First-principles data

As$_{\mathrm{Te}}$ (site 3 of 5) in a sheet of In$_2$Ga$_4$Te$_5$Se (1 of 15 replaced) was studied in r2SCAN (remark: doubtful), where its E$_{vac}$ − E$_F$ equals 5.3 eV.
Within r2SCAN, a (11-20)-oriented surface of NbTi$_2$SiC$_4$ (P3m1) (film thickness 8.1 Å) is found to have an E$_{vac}$ − E$_F$ of 3.5 eV.
Within HSE12s, a (110)-oriented surface of HfRu$_2$Ge (Fm-3m) (film thickness 6.6 Å) is found to have an E$_{vac}$ − E$_F$ of 4.1 eV.
Within r2SCAN, a (110) thin film of TiMnIrZn (thickness ~8 Å, Ta replacing the outermost Ti atoms) (remark: doubtful) is found to have an E$_{vac}$ − E$_F$ of 4.6 eV.
A (11-20)-oriented surface of Y$_2$GaTe (R-3m) (film thickness 10.1 Å) was studied in rev-vdW-DF2, where its E$_{vac}$ − E$_F$ equals 3.3 eV.
A (110)-oriented surface of Ag$_4$Cu (P4/mmm) (film thickness 8.1 Å) was studied in SOGGA, where its E$_{vac}$ − E$_F$ equals 4.3 eV.
Within HSE06, the (100) surface of ZrPd2Cu (I4/mmm) (5.9 Å film) is found to have an E$_{vac}$ − E$_F$ of 4.1 eV.
Within r2SCAN+SOC, a (10-10)-oriented surface of Ca$_3$PdAl$_3$Ge$_2$ (P-62m) (film thickness 6.0 Å) is found to have an E$_{vac}$ − E$_F$ of 3.3 eV.
A (010)-oriented surface of Ba$_2$Cu$_3$O$_5$ (Immm) (film thickness 3.9 Å) was studied in r2SCAN (remark: doubtful), where its E$_{vac}$ − E$_F$ equals 2.5 eV.
Within PBEsol, a (101)-oriented surface of Pd$_2$Ge (I4/mmm) (film thickness 13.3 Å) is found to have an E$_{vac}$ − E$_F$ of 4.6 eV.
A two-dimensional crystal of Zr$_2$TaTe$_6$ (C2/m) (1 monolayer) was studied in LDA, where its E$_{vac}$ − E$_F$ equals 4.8 eV.
Within PBEsol, a (11-20)-oriented surface of AlB2-type BaGa$_2$ (film thickness 4.4 Å) is found to have an E$_{vac}$ − E$_F$ of 2.8 eV.